DFT results

Crystal; Space group; System; Theory; Remark; Result
Ba2Ni7F18; P-1; -; r2SCAN+U; -; "K/G 2.19; speed of longitudinal sound waves 5.13 km s⁻¹; transverse sound velocity 2.73 km s⁻¹; average sound speed v_avg 3.06 km s⁻¹; Debye characteristic temperature 394 K; minimum lattice thermal conductivity κ_min 1.1 W m⁻¹ K⁻¹"
hexagonal Zr5Ge3Si; P63/mcm; -; r2SCAN; -; "electron occupation of the 3p subshell per silicon atom 2.8; occupied Si 3p band centre relative to EF -3.04 eV"
tetragonal Zn5Hf4Sc; P4/mmm; -; r2SCAN; -; "Vzz at the Sc nucleus -1.33 ×10²¹ V/m²; asymmetry parameter η of the Sc EFG tensor 0.00; Sc NQCC (absolute value) 7.06 MHz; highest NQR transition frequency for Sc 1.51 MHz"
RbZn(HSeO3)2Cl; P2/c; -; r2SCAN shifted to the HSE06 gap; -; "refractive index in the long-wavelength limit 1.71; optical permittivity ε_opt 2.91; refractive index at a wavelength of 589 nm 1.73; long-wavelength Δn 0.065; 589 nm birefringence 0.070; Abbe number Vd 43"
orthorhombic SnRh5Hf2; Pbam; -; r2SCAN; -; Fermi-level density of states 0.43 per eV per atom
Cs2HPO3; Pnma; -; r2SCAN; -; energy separation ΔE to the next valence band 0.00 eV
monoclinic Pt2CaSi3; C2/m; -; r2SCAN; -; "electron occupation of the 5d subshell per platinum atom 9.0; occupied Pt 5d band centre relative to EF -4.71 eV; electron occupation of the 3p subshell per silicon atom 3.0; occupied Si 3p band centre relative to EF -4.53 eV"
cubic RhCo4Zr; F-43m; -; r2SCAN; -; "optical reflectivity R at 450 nm 60 %; optical reflectivity R at 550 nm 56 %; optical reflectivity R at 633 nm 58 %; optical reflectivity R at 650 nm 61 %"
monoclinic Al14Ca11O32; C2; -; r2SCAN; -; "first-order pressure coefficient of the electronic gap 17.8 meV/GPa; calculated V(dE_g/dV) -1.74 eV; calculated rate of change of the minimum vertical gap with the natural logarithm of volume -1.81 eV; inverse volume compressibility 97.9 GPa"
SrCo4Ge6; I-42m; -; r2SCAN; -; "electron occupation of the 3d subshell per cobalt atom 8.0; occupied Co 3d band centre relative to EF -2.07 eV; electron occupation of the 4s subshell per germanium atom 1.5; occupied Ge 4s band centre relative to EF -8.97 eV; electron occupation of the 4p subshell per germanium atom 2.8; occupied Ge 4p band centre relative to EF -3.73 eV"
tetragonal AuNiRb2Br6; I4/mmm; -; r2SCAN+U+rVV10 shifted to the HSE06 gap; -; "no(589 nm) 2.70; nc(589 nm) 2.27"
trigonal HgCsSbCl6; P312; -; r2SCAN+rVV10; -; "electron mass m* in the basal (ab) plane 1.4 mₑ; electron effective mass along c 1.5 mₑ"
monoclinic Mn3Cu2O8; C2/m; -; r2SCAN+U; -; "K/G 2.10; speed of longitudinal sound waves 6.98 km s⁻¹; transverse sound velocity 3.76 km s⁻¹; average sound speed v_avg 4.20 km s⁻¹; Debye characteristic temperature 579 K; minimum lattice thermal conductivity κ_min 1.7 W m⁻¹ K⁻¹"
rhombohedral CoFe3Ta2; R-3m; -; r2SCAN; metallic, and in good metals electrons carry most of the heat; "K/G 2.43; speed of longitudinal sound waves 5.05 km s⁻¹; transverse sound velocity 2.60 km s⁻¹; average sound speed v_avg 2.91 km s⁻¹; Debye characteristic temperature 368 K; minimum lattice thermal conductivity κ_min 1.0 W m⁻¹ K⁻¹"
Y2B3C2; Cmmm; -; r2SCAN; -; "average Bader volume per Y atom 14.1 Å³; average Bader volume per B atom 7.6 Å³; average Bader volume per C atom 16.8 Å³"
tetragonal RuCa2O4; I4/mmm; Mössbauer hyperfine parameters of 99Ru; r2SCAN; -; "Ru isomer shift relative to Ru metal -0.22 mm/s; quadrupole coupling eQV_zz at the Ru site -0.12 mm/s; Vzz at the Ru nucleus -1.58 ×10²¹ V/m²; asymmetry parameter η of the Ru EFG tensor 0.00"
monoclinic BiLa5S4; C2/m; -; r2SCAN+rVV10; -; worst-axis ρ0λ 24.0 ×10⁻¹⁶ Ω m²
monoclinic Au2PtPdBa8; P2/m; -; r2SCAN; -; total DOS at the Fermi energy calculated with SOC 0.57 per eV per atom
C10H16CaCuO10; P-1; -; r2SCAN+rVV10 shifted to the HSE06 gap; -; "photon energy hν at the 1 per micron onset of direct absorption 4.45 eV; calculated excess of the optical onset over the energy gap 0.27 eV; photon energy hν at the 10 per micron onset of direct absorption 4.98 eV; 589 nm absorption coefficient due to k-conserving transitions 0.00 per μm; ideal solar cell efficiency for a 0.5 μm thick absorber with direct absorption only 0.0 %"
orthorhombic UEr2O6; Immm; -; HSE06; 4f levels left out; "calculated minimum direct energy gap 3.14 eV; calculated SOC-corrected band gap 2.92 eV; calculated min. direct gap (incl. SOC) 3.03 eV"
Ni3Pt; Pmmn; -; r2SCAN; -; "worst-axis ρ0λ 13.0 ×10⁻¹⁶ Ω m²; spin polarization of the current 50 %"
tetragonal SnRu3Hf2; P4/mmm; -; r2SCAN; -; formation energy per atom -0.65 eV/atom
rhombohedral Ce3LaRb4S8; R-3m; -; r2SCAN+rVV10; -; "electron occupation of the 4p subshell per rubidium atom 6.0; centre of gravity of the occupied Rb 4p states with respect to the top of the valence band -11.78 eV; electron occupation of the 5d subshell per lanthanum atom 1.7; electron occupation of the 4f subshell per lanthanum atom 0.2; centre of gravity of the occupied La 4f states with respect to the top of the valence band -2.52 eV; electron occupation of the 5d subshell per cerium atom 1.7"
cubic VTlCs2Br6; Fm-3m; -; HSE06; -; calculated E_gap 2.30 eV